{"compound": "BaTaO3", "space_group": "Pm-3m", "method": "DFT-PBE", "volume [Å³ per atom]": 14}
{"compound": "ordered SnGe0.5Si1.5N4", "space_group": "#5", "method": "HSE06@PBE", "calculated band-gap energy [eV]": 3.0}
{"compound": "PtAu2CdZn4", "space_group": "#166", "method": "MS2", "density of electronic states g(E) within roughly 0.2 eV on either side of the Fermi level [states/eV per atom]": 0.264}
{"compound": "Ag3AuCu2Sn2", "space_group": "#38", "system": "at 15 GPa", "method": "DFT-PBEsol", "maximum first-shell Ag–neighbour separation r_max [Å]": 2.876, "ΔV/V_0 [%]": -9.762}
{"compound": "ordered Mg0.5Zn0.5O", "space_group": "#123", "system": "+1% biaxial strain in the (001) plane", "method": "DFT (r2SCAN)", "volume [Å³ per atom]": 10}
{"compound": "TiN (titanium nitride)", "system": "-2% biaxial strain in the (001) plane", "method": "GFN1-xTB (tight binding)", "energy difference ΔE with respect to the unstrained lattice [meV per atom]": 8.906, "mean biaxial stress (tension positive) [GPa]": -8.538}
{"compound": "La6ZnSnC2", "space_group": "P4/mmm", "method": "DFT-PBE", "density of electronic states g(E) within roughly 0.2 eV on either side of the Fermi level [states/eV per atom]": 0.952}
{"compound": "TiC (titanium carbide)", "space_group": "#194", "measured": "TiC (Fm-3m): formation enthalpy = -183.7 kJ/mol (298 K, composition close to stoichiometric)", "method": "DFT (LDA)", "E_form [eV/atom]": -0.6}
{"compound": "Zn4P2S", "space_group": "#123", "method": "PBE+D3", "min. optical phonon freq. at Γ (imag. as negative) [cm^-1]": -173.2}
{"compound": "PbSbAsO6", "space_group": "P-31c", "system": "+2.4% biaxial strain in the (0001) plane", "method": "DFT-PBEsol", "lattice constant a [Å]": 5.263, "unit cell dimension c [Å]": 10.54, "crystal density [g/cm3]": 6.569, "⟨d_NN⟩ [Å]": 1.975, "minimum first-shell coordination distance d_min of Sb [Å]": 2.026, "maximum first-shell Sb–neighbour separation r_max [Å]": 2.026}
{"compound": "Pb2Bi", "space_group": "#194", "method": "DFT-PBEsol", "remark": "doubtful", "density of electronic states g(E) within roughly 0.2 eV on either side of the Fermi level [states/eV per atom]": 0.545}
{"compound": "SnNbMoSe6", "space_group": "#156", "system": "at 2 GPa", "method": "rev-vdW-DF2", "volume [Å³ per atom]": 22}
{"compound": "ordered Ba0.5Sr0.5TiO3", "space_group": "#99", "system": "+2% biaxial strain in the (110) plane, other dimensions held", "method": "DFT-PBEsol", "⟨d_NN⟩ [Å]": 2.076, "minimum first-shell coordination distance d_min of O [Å]": 1.810, "maximum first-shell O–neighbour separation r_max [Å]": 2.132}
{"compound": "Ti4Pt3PdSi8", "space_group": "#6", "method": "optB88-vdW", "remark": "doubtful: it includes the strain energy of another functional's geometry", "E_form [eV/atom]": -0.4}
{"compound": "CrWCN", "space_group": "P3m1", "method": "SevenNet-l3i5 (machine-learned potential)", "incompressibility [GPa]": 385}
{"compound": "ordered Mg0.25Zn0.75S", "space_group": "#6", "system": "+2.4% uniaxial strain along [010], other dimensions held", "method": "DFT-PBEsol", "energy difference ΔE with respect to the unstrained lattice [meV per atom]": 3.639, "uniaxial tensile stress (negative in compression) [GPa]": 2.582}
{"compound": "Rb4PtPdF12", "space_group": "#166", "method": "PET-MAD-S 1.6 (machine-learned potential)", "arithmetic mean of the Voigt and Reuss shear moduli [GPa]": 9.08, "Young's modulus E in the Hill approximation [GPa]": 23.85, "c11 [GPa]": 33.35, "c12 [GPa]": 15.01, "c13 [GPa]": 15.09, "c33 [GPa]": 34.14}
{"compound": "Lu2CoRu5B4", "space_group": "#65", "system": "+2% biaxial strain in the (010) plane", "method": "DFT-PBEsol", "density of electronic states g(E) within roughly 0.4 eV on either side of the Fermi level [states/eV per atom]": 0.677, "energy difference ΔE with respect to the unstrained lattice [meV per atom]": 11.63, "mean biaxial stress (tension positive) [GPa]": 7.352}
{"compound": "TiGeN2O", "space_group": "#8", "system": "+1.5% shear strain between [001] and [010]", "method": "DFT (r2SCAN)", "⟨d_NN⟩ [Å]": 1.802, "minimum first-shell coordination distance d_min of O [Å]": 1.760, "maximum first-shell O–neighbour separation r_max [Å]": 1.819}
{"compound": "α-lead tin fluoride", "method": "DFT (r2SCAN)", "remark": "doubtful: it includes the strain energy of another functional's geometry", "energy relative to C2221 (form 1) [meV per atom]": -28.10}
{"compound": "ordered SnS0.5Se0.5", "space_group": "#31", "method": "DFT (r2SCAN)", "remark": "doubtful", "electron effective mass [m0]": 0.19}
{"compound": "Sc2AlGa3N6", "space_group": "#8", "system": "at 3 GPa", "method": "DFT-PBE", "maximum first-shell N–neighbour separation r_max [Å]": 2.199, "ΔV/V_0 [%]": -6.227}
{"compound": "TiMoN2", "space_group": "#9", "system": "-1.5% biaxial strain in the (100) plane", "method": "DFT (r2SCAN)", "maximum first-shell N–neighbour separation r_max [Å]": 2.213, "strain along the (100) plane normal [%]": 1.724}
{"compound": "ScZrGa2", "space_group": "Pmmm", "method": "DFT-PBEsol", "volume [Å³ per atom]": 18}
{"compound": "Sn2TiNbO6", "space_group": "#123", "method": "DFT (LDA)", "magnetization M [μ_B/atom]": 0.0}
{"compound": "YLi3", "space_group": "#225", "method": "PW91", "volume [Å³ per atom]": 23}
{"compound": "VMo2C3", "space_group": "#187", "method": "DFT-PBE", "volume [Å³ per atom]": 10}
{"compound": "TlAlH4", "space_group": "#123", "method": "DFT-PBE", "structural energy difference relative to the I4/mcm form [meV per atom]": 2.34}
{"compound": "ordered Ge0.25Si0.75O2", "space_group": "#143", "method": "PBE0@PBE", "calculated band-gap energy [eV]": 7.4}
{"compound": "W2C", "space_group": "Pbcn", "system": "+1.6% uniaxial strain along [001]", "method": "PET-OMat-S (machine-learned potential)", "min. optical phonon freq. at Γ (imag. as negative) [cm^-1]": 100.0}
{"compound": "zinc-blende hafnium nitride", "system": "-1.2% biaxial strain in the (001) plane", "method": "DFT-PBE", "density of electronic states g(E) within roughly 0.2 eV on either side of the Fermi level [states/eV per atom]": 0.320, "average Fermi velocity [10⁵ m/s]": 7.416, "energy difference ΔE with respect to the unstrained lattice [meV per atom]": 4.088, "mean biaxial stress (tension positive) [GPa]": -3.757}
{"compound": "LaOs3Si2", "space_group": "#191", "system": "+2% uniaxial strain along [11-20]", "method": "DFT-PBE", "remark": "doubtful", "density of electronic states g(E) within roughly 0.2 eV on either side of the Fermi level [states/eV per atom]": 0.872}